Simulation summary

compound & symmetry & system & method & remark & result \\
\hline
AuK2Na3O4 & #12 & neutral K interstitial, periodic cell with 30 atoms & vdW-DF2 & - & calculated maximum bandgap in the neighbourhood of the Fermi energy 1.460 eV; calculated gap between the highest occupied and lowest unoccupied levels 0.049 eV \\
4H(b)-tantalum(IV) selenide & - & Ge incorporated on the Se sublattice (site 1 of 2), 1 out of 24 & r2SCAN & doubtful: it includes the strain energy of another functional's geometry & energy of substitution 2.3 eV \\